First-principles data

diamond(111), with one H on each top C atom, ordered monolayer of the alkyne C10H18 (C-H* + R-C≡CH → C-CH=CHR*, R = octyl), 5.21 molecules per nm², 2 per cell by r2SCAN+rVV10 on rev-vdW-DF2 geometries (remark: this kind of calculation missed its lab check; such changes were mostly too negative) → change in work function on coating (the step in the vacuum level, with no band bending) -0.36 eV
cubic boron nitride, Fe_i, q = +1, 1 unpaired spin, defect density 1e20 cm⁻³, without phonon-carrier scattering by HSE06 (partly with r2SCAN force constants) + T-matrix and Boltzmann transport (remark: the same calculation in r2SCAN missed its lab check on dopants that give free carriers; the defect's scattering is probably a little low; leaves out scattering by the defect's spin or reorientation; from a small supercell, whose images affect the defect strongly; rough, as a distortion around the defect is nearly unstable) → lattice thermal conductivity at 200 K 262 W/(m K), lattice thermal conductivity at 400 K 196 W/(m K), lattice thermal conductivity at 600 K 187 W/(m K)
amorphous 1:3:2 indium-gallium-zinc oxide, O atom (bonded to 2 Ga and 2 Zn; 3.63 Å from the defect) at interstitial H (charge +1; as a hydroxyl; nearest metals Ga at 2.5 Å, Ga at 2.5 Å, Ga at 3.3 Å, Zn at 3.4 Å and Ga at 3.5 Å) by r2SCAN (remark: such values missed their lab check; a learned potential made the glass) → quadrupole coupling C_Q of ¹⁷O 2.90 MHz, field-gradient asymmetry η 0.74
aqueous cleavage of the Si-H bond of Si-H at a corner of a ten-atom cage cut from silicon and capped with H, as on a (111) face (a cluster model of silicon) by water (helped by H3PO4), 3 extra explicit H2O, [etchant] = 1 M, associative pathway by PBE0-D3(BJ)/SMD//B3LYP-D4 (remark: this method missed its lab check) → Gibbs energy of the reactant complex relative to the separated reactants (25 °C) 21.4 kJ/mol, Gibbs energy of the intermediate relative to the separated reactants (adduct, 25 °C) 139.3 kJ/mol, Gibbs energy of the second transition state relative to the separated reactants (Si-H breaks and 2 H transfers, 25 °C) 142.1 kJ/mol, Gibbs energy of the product complex relative to the separated reactants (25 °C) -12.3 kJ/mol
amorphous 3:1:1 indium-gallium-zinc oxide, In atom (bonded to 6 O; 2.72 Å from the defect) at interstitial H (charge +1; as a hydroxyl; nearest metals In at 2.5 Å, Ga at 2.6 Å, In at 2.7 Å, In at 2.7 Å and In at 2.7 Å) by r2SCAN (remark: such values missed their lab check, which had only other elements; a learned potential made the glass) → quadrupole coupling C_Q of ¹¹⁵In 173 MHz, field-gradient asymmetry η 0.80
Zn(C2H5)(NH2) + NH3 → Zn(NH2)2 + C2H6 (gas-phase protonolysis) by transition-state theory with Eckart tunneling on CCSD(T)//ωB97X-D3(BJ) (remark: the same calculation in ωB97M-V missed its lab check on rates; its basis overbinds saddles with such heavy atoms, so the barrier is probably too low) → log10 of the rate constant in cm³ molecule⁻¹ s⁻¹ (100 °C, high-pressure limit) -27.4, log10 of the rate constant in cm³ molecule⁻¹ s⁻¹ (200 °C, high-pressure limit) -24.6, log10 of the rate constant in cm³ molecule⁻¹ s⁻¹ (300 °C, high-pressure limit) -22.7, log10 of the rate constant in cm³ molecule⁻¹ s⁻¹ (400 °C, high-pressure limit) -21.2
a-In-Zn-O (cation ratio In:Zn = 5:1), O atom (of a hydroxyl; neighbours In at 2.17 Å (which has 5 O), In at 2.30 Å (5 O), In at 2.36 Å (5 O); H at 0.970 Å; 0.97 Å from the defect) at two interstitial H from a split H2 (charge 0; as one H on metal and a hydroxyl; the metals nearest to either H are In at 1.8 Å, Zn at 2.3 Å, Zn at 2.4 Å, In at 2.8 Å and In at 2.8 Å) by HSE06 on r2SCAN geometries (remark: such values missed their lab check; a learned potential made the glass) → quadrupole coupling C_Q of ¹⁷O -6.31 MHz, field-gradient asymmetry η 0.22
SiHCl3* → SiHCl2* + Cl* over Si-terminated tetragonal MoSi2(112) in the presence of 1.8 C6H6 per nm², periodic surface cell of 1.65 square nanometres by optB88-vdW//rev-vdW-DF2 (remark: the same calculation in rev-vdW-DF2 missed its lab check on clean surfaces' barriers; an adsorbed state may be short-lived; a lower path may have been missed; the saddle is mainly another motion than the bond's breaking) → reverse activation barrier from the separately adsorbed products 1.45 eV
near-interface N_O in an a-Al2O3/a-InGaZn4O7 stack, 2.3 Å into the amorphous Al2O3 from interface 1, at a site bonded to 4 Al, Fermi level at the VBM of amorphous InGaZn4O7, against N2 molecules and O2 molecules by HSE06 (remark: one site in one model; not checked against measurements) → formation energy (charge +1) 3.78 eV, formation energy (charge 0) 5.50 eV, formation energy (charge -1) 7.40 eV
Hf_Si point defect near the HfO2/Si(001) interface, lower Si(001)/HfO2 interface (no. 2), 0.4 Å into the amorphous HfO2, site bonded to 2 O + 2 Si by HSE06 (remark: one site in one model; this method missed its lab check) → isotropic Hf-177 hyperfine coupling of the atom with the most spin (charge state -1) 326.2 MHz
bare buckled-dimer Si(100)-p(2×2) surface, band of the antisymmetric C-H stretch of CH3 bonded to N (mixed with the C-H stretch of CH3 bonded to N; the lower in wavenumber of 2 such; 2 modes per cell) at the reacting site after the step HfCp(NMe2)3 → Hf(C5H5)(NMe2)2* + NMe2*, slab model with a cell area of 1.2 nm² by PBEsol (remark: the product may have lower forms) → mean length of the stretching bonds 1.111 Å
aqueous deprotonation reaction [Pb(C3H3O4)(H2O)3]⁺ → [Pb(C3H2O4)(H2O)3] + H⁺, ligand, in any protonation state: malonate by r2SCAN-D4/SMD//B3LYP-D4 with no outer waters and a literature proton hydration energy (remark: the same calculation in ωB97M-V/SMD missed its lab check; the method's mean absolute error on like measurements is 4.0 log units) → pKa at 25 °C 3.4